{"compound": "hybrid organosilica glass (SiCOH) with CH2 substituted for one in four bridging oxygens (simulation cell Si32C16O48H32)", "system": "reaction Si-O + H2S → Si-SH + H-O of one molecule with one Si-O bond, at one 1.62 Å bond picked as typical, with the attacked Si bonded to 4 O, and the leaving O to 2 Si at an angle of 136° to the bond, in the product", "method": "r2SCAN+rVV10", "remark": "the glass is a bond-switching model", "distance from the attacked Si to the leaving O [Å]": 2.13, "distance from the attacked Si to the molecule's S [Å]": 2.16, "distance from the molecule's S to the transferred H [Å]": 3.46, "distance from the leaving O to the transferred H [Å]": 0.98}